Calculated properties

1. rhombohedral YAuTe$_2$ (R$\bar{3}$m): r²SCAN calculated band gap 0.24 eV
2. tetragonal FeIr$_4$In$_3$ (P4/mmm), -2.4% (001) biaxial strain: HSE calculated band gap 0.00 eV
3. orthorhombic CoPd$_5$ (Cmmm), at p = 5 GPa: GGA-PBEsol calculated band gap 0.00 eV
4. rhombohedral Mn$_4$GaPb$_3$ (R3): PBEsol+DMFT calculated band gap 0.00 eV
5. orthorhombic CuInTe$_2$ (Pmn2$_1$), +1.5% (001) biaxial strain: HSE calculated band gap 0.42 eV [expt.: unstrained CuInTe2 (chalcopyrite, I-42d): band gap 0.95 eV (298 K)]
6. monoclinic Ni$_3$Cu$_7$ (C2/m), (010)-plane biaxial strain: +3%, cell clamped out of plane: GGA-PBEsol calculated band gap 0.00 eV
7. tetragonal KNaMnH$_6$ (P4$_2$/mmc): HSE06+SOC calculated band gap 3.85 eV
8. Sc6As4TeS (C2/m), +2% uniaxial strain along [001], other dimensions held: HSE calculated band gap 0.00 eV
9. monoclinic TiCr$_2$S$_6$ (C2/m), -0.75% [010] uniaxial strain: LDA calculated band gap 0.00 eV
10. rhombohedral Mg$_2$Cu$_3$SbO$_6$ (R$\bar{3}$c), -2.4% (10$\bar{1}$0) biaxial strain: HSE calculated band gap 2.69 eV
11. hexagonal ScInS$_2$ (P6$_3$/mmc), -1% (10$\bar{1}$0) biaxial strain: GGA-PBEsol calculated band gap 0.19 eV
12. Mg5Zn (Amm2), +3% biaxial strain in the (100) plane, other dimensions held: HISS calculated band gap 0.00 eV